DFT results

## SrY2Se4 (space group P2/m)
r²SCAN+rVV10 results
Fröhlich electron–LO-phonon coupling constant α for the conduction band: 1.62
large electron polaron binding energy: 45.9 meV
hole Fröhlich coupling constant α: 1.96
hole Fröhlich polaron binding energy E_pol: 55.3 meV
average LO phonon energy: 28 meV
total (electronic + ionic) dielectric constant used for polaron modeling: 12.6

## monoclinic bismuth(III) iodide (space group No. 12)
r²SCAN+rVV10 results
Fröhlich electron–LO-phonon coupling constant α for the conduction band: 2.03
large electron polaron binding energy: 26.8 meV
average LO phonon energy: 13 meV
total (electronic + ionic) dielectric constant used for polaron modeling: 42.6